Sn-doped Σ3 (110) twist grain boundary of bcc Mo, substituting for Mo, 4.75 solute atoms per nm² / r2SCAN + Landauer transport (remark: this method missed its lab check on pure metals' clean boundaries; may not be converged) / excess specific resistance relative to the clean boundary: 0.659 fΩ m² / area-specific resistance: 1.42 fΩ m² / average electron reflection coefficient: 62.2 % / Landauer conductance per unit area: 0.4380 ×10¹⁵ S/m²
clean W(110), reaction Hf(NMe2)4 → C8H23HfN4* + H* (by C-H scission; Hf(NMe2)4 = tetrakis(dimethylamido)hafnium) at a full inhibitor layer of methanethiol (bound by MeSH → CH3S* + ½ H2; 8.1 per nm²), 1.48 nm² cell / r2SCAN+rVV10 / C–H distance of the forming or breaking bond in the activated complex: 1.79 Å / H–W distance of the forming or breaking bond in the activated complex: 1.96 Å / C–W distance of the forming or breaking bond in the activated complex: 3.39 Å